Computed values

crystal; symmetry; case; theory; remark; result; measured
SnGe4C (0 1 0) surface; Cm; thickness t = 3.8 Å; HSE06 hybrid DFT; doubtful: it includes the strain energy of another functional's geometry; E_surf 0.63 J/m2; -
yttrium niobium silicide YNbSi; P4/nmm; -; HSE06 hybrid DFT; -; D(E) averaged from about 0.2 eV below to about 0.2 eV above E_F 0.909 states/eV per atom; -
Co-Ni-Ga compound CoNi2Ga6; P-3m1; -; GAM; doubtful: it includes the strain energy of another functional's geometry; E_form -0.15 eV per atom; -
Co-Ag-Cu-Al compound Co2AgCu2Al5; Cm; (0 1 0) surface plane, thickness t = 8.0 Å; HSE06 hybrid DFT; -; D(E) averaged from about 0.2 eV below to about 0.2 eV above E_F 0.275 states/eV per atom; -
Sn2GeSi; Ama2; neutral Ge interstitial, 32-atom cell, from the pure elements; r2SCAN meta-GGA; -; formation energy 2.07 eV; -
Au-Ag-Sn compound Au6Ag5Sn; C2/m; (0 1 0) surface plane, thickness t = 13.1 Å; GGA-PBEsol; -; workfunction 4.63 eV; -
ZnGeP2 (zinc germanium phosphide); C2; -; GLLB-SC; -; theoretical energy band gap 0.63 eV; ZnGeP2 (I-42d): band gap 2.2 eV
Ti3VC2N2; P4/mmm; neutral Ti vacancy (next to 4 C and 2 N), 32-atom cell, from the pure elements; GGA-PBEsol; -; formation energy 6.18 eV; -